Computed values

## KO5VZr (#15)
r²SCAN results
energy above hull: 28 meV/atom
cohesive energy: 6.14 eV/atom
density: 3.63 g/cm³

## Ag2BaIn4Pt (#166)
r²SCAN results
nearest neighbours (Ag–In): 2.77 Å
nearest neighbours (Pt–In): 2.87 Å
nearest neighbours (Ba–In): 3.57 Å